First-principles data

## (101) surface of α-cristobalite SiO₂ with a single-silanol density of 4.9 nm⁻², etch step (*O)3Sn(OH) + HF(g) → (*O)3SnF + H2O(g) (HF replacing OH; Sn in place of the reacting Si atom), 1.63 nm² cell
HSE06-D3(BJ)//r²SCAN+rVV10 with a ωB97M-V cluster correction results
remark: r2SCAN+rVV10 missed its lab check on barriers; a higher saddle may lie on the way; the saddle covers only a later part of the step
energy barrier measured from the path's initial state: 0.26 eV
relative TS energy (separated reactants = 0): -0.70 eV
largest forward energy span between any two states of the reaction profile, including desorption: 0.85 eV

## Cl-terminated Si(001)-(2×1) stepped surface whose SB step edges are rebonded, reaction SiH3(g) + Cl* → SiH3Cl(g) (abstraction by a radical) at a surface Si atom that is rebonded to a step, 4.73 nm² cell
RPBE//r²SCAN+rVV10 results
remark: r2SCAN+rVV10 missed its lab check on barriers; a barrierless path may exist; an electron probably moves on adsorption; the surface has already gained unpaired spins
activation energy from the adsorbed state: -0.12 eV

## β-Si3N4(0001) with 6.0 NH2 and 6.0 NH per nm², etch step (*N)2(*NH)Si(NH2) + HF(g) → (*N)2(*NH)SiF + NH3(g) (HF replacing NH2), 1.50 nm² cell
RPBE//r²SCAN+rVV10 results
remark: r2SCAN+rVV10 missed its lab check on barriers
activation energy from the adsorbed state: 1.23 eV
transition-state energy vs. reactants at infinite separation: 0.74 eV
reverse activation energy from the adsorbed products: 1.92 eV

## otherwise clean Si₀.₅Ge₀.₅(001)-(2×1) strained to the Si lattice constant (−2.0%), reaction SiCl2* → SiCl* + Cl* (decomposition of an adsorbed fragment; the group's Cl moves to a surface Ge atom that is bonded to its site) bridging neighbouring atoms of two dimers in one row (Si and Si), 2.36 nm² cell
HSE06-D3(BJ)//r²SCAN+rVV10 results
remark: r2SCAN+rVV10 missed its lab check on barriers; one random arrangement of the alloy; the reference surface relaxed to a lower form
forward activation energy: 0.75 eV
reverse barrier height E_b,rev: 0.55 eV